jeppeite (K2Ti6O13) (space group C2/m) by AM05 -> lattice constant a 15.629 Å, lattice constant b 3.784 Å, lattice constant c 9.117 Å, cell angle β 99.96 degrees